DFT results

formula, system, method, remark, result
"O-precovered Mo(110) (θ = 0.5 ML, threefold hollows, 2×1 structure)", "reaction Ru(tmm)(CO)3 → C7H5O3Ru* + H* (by C-H scission, on the surface's metal atoms; Ru(tmm)(CO)3 = tricarbonyl(trimethylenemethane)ruthenium), simulation cell cross-section 1.12 nm²", r2SCAN+rVV10, "this method missed its lab check on barriers; a lower, reacted state exists; the saddle may be that of another motion", activation barrier (from the adsorbed state) 1.05 eV
clean (110) facet of W, "reaction C11H19O2* + H2 → Hthd + H* at a full inhibitor layer of 2,2,6,6-tetramethyl-3,5-heptanedione (enol) (bound by Hthd → C11H19O2* + ½ H2; 1.3 per nm²), simulation cell cross-section 1.48 nm²", optB88-vdW//r2SCAN+rVV10, r2SCAN+rVV10 missed its lab check on layers' densities and losses, activation barrier (from the adsorbed state) 0.81 eV; transition-state energy (relative to the separated reactants) 0.68 eV; largest barrier from a minimum on the path itself 1.86 eV; reaction energy (from the separated reactants to the adsorbed products) 0.22 eV; reaction energy (from the separated reactants to the separated products) 2.74 eV; desorption energy of the gaseous product 2.51 eV
hydroxylated m-ZrO₂(1̄11) with 4.5 × 10¹⁴ bridging OH/cm², "reaction C2H5O* + H2 → EtOH + H* at a full inhibitor layer of ethanol (bound by EtOH + OH* → C2H5O* + H2O; 4.5 per nm²), simulation cell cross-section 1.33 nm²", optB88-vdW//r2SCAN+rVV10, r2SCAN+rVV10 missed its lab check on layers' densities and losses, activation barrier (from the adsorbed state) 1.43 eV; transition-state energy (relative to the separated reactants) 1.29 eV; reaction energy (from the separated reactants to the adsorbed products) 0.94 eV; reaction energy (from the separated reactants to the separated products) 2.10 eV; desorption energy of the gaseous product 1.16 eV
"Cl(0.5 ML, fourfold hollow)/Cu(100) in a c(2×2) structure", "reaction Ru(tmm)(CO)3 → C7H5O3Ru* + H* (by C-H scission, on the surface's metal atoms; Ru(tmm)(CO)3 = tricarbonyl(trimethylenemethane)ruthenium), simulation cell cross-section 1.01 nm²", optB88-vdW//r2SCAN+rVV10, r2SCAN+rVV10 missed its lab check on barriers; a higher saddle may lie on the way, activation barrier (from the adsorbed state) 2.57 eV; transition-state energy (relative to the separated reactants) 2.01 eV
clean (0001) facet of Co, "reaction RuCpEt(CO)2 → Ru(C5H5)Et(CO)* + CO* (RuCpEt(CO)2 = dicarbonyl(cyclopentadienyl)(ethyl)ruthenium), simulation cell cross-section 0.84 nm²", rev-vdW-DF2//r2SCAN+rVV10, r2SCAN+rVV10 missed its lab check on barriers, activation barrier (from the adsorbed state) 0.15 eV; transition-state energy (relative to the separated reactants) -1.84 eV
α-cristobalite SiO2(101) with 4.9 Si-H per nm², "reaction Ru(PhEt)(Et-chd) → Ru(PhEt)* + Et-chd (with further changes of bonds; Ru(PhEt)(Et-chd) = (1-ethyl-1,4-cyclohexadiene)(ethylbenzene)ruthenium), 1.63 nm² cell", rev-vdW-DF2//r2SCAN+rVV10, "r2SCAN+rVV10 missed its lab check on barriers; a lower path may exist; from a constrained structure, not a true saddle", activation barrier (from the adsorbed state) 1.57 eV; transition-state energy (relative to the separated reactants) 0.97 eV
amorphous RuO₂ film on Ru(0001) bearing 3.8 OH/nm² (model of the native oxide on Ru), "reaction C5H7O2* + H2 → Hacac + H* at a full inhibitor layer of acetylacetone (enol) (bound by Hacac + OH* → C5H7O2* + H2O; 2.5 per nm²), simulation cell cross-section 1.57 nm²", r2SCAN+rVV10, this method missed its lab check on layers' densities and losses; one patch of a glass that a learned potential made, "activation barrier (from the adsorbed state) 1.40 eV; transition-state energy (relative to the separated reactants) 1.30 eV; reaction energy (from the separated reactants to the adsorbed products) 0.30 eV; reaction energy (from the separated reactants to the separated products) 2.04 eV; reaction energy (from the separated reactants to the separated products, with the surface annealed) 1.35 eV; desorption energy of the gaseous product 1.74 eV"
a-HfO₂ with a surface OH coverage of 6.7 per nm², "reaction Ge2H6 → GeH2(GeH3)* + H*, simulation cell cross-section 1.19 nm²", optB88-vdW//r2SCAN+rVV10, r2SCAN+rVV10 missed its lab check on barriers; one patch of a glass that a learned potential made; other bonds change too, activation barrier (from the adsorbed state) 1.48 eV; transition-state energy (relative to the separated reactants) 0.79 eV